Simulation summary

TiW2 in Fd-3m was studied in HSE06 (remark: doubtful: it includes the strain energy of another functional's geometry), where its E_form equals 0.05 eV per atom.